DFT results

We ran DFT (r2SCAN) on Hf3CuAu2Al3 (P-62m) and found that its C11 is 235 GPa, its C12 is 95.8 GPa, its C13 is 120 GPa, its C33 is 203 GPa and its C44 is 105 GPa.
When rhombohedral Ba3Sb2O8 (R-3m) is calculated with r2SCAN + spin-orbit coupling, the VB spin splitting is 0.00 meV, the spin-splitting parameter α of the valence band is 0.00 eV Å, the conduction-electron spin splitting is 0.00 meV and the linear spin-splitting coefficient of the conduction band is 0.00 eV Å.